Calculated properties

ZnNaP [P63/mmc, no. 194] by the relaxation of a second structure type (r²SCAN) → calculated change of the functional's gap to the half-Heusler form -0.56 eV, change of volume to the half-Heusler form -6.1 %
NaLiTe [P4/nmm] by the relaxation of a second structure type (r²SCAN) → calculated change of the functional's gap to the half-Heusler form 0.16 eV, change of volume to the half-Heusler form 11.8 %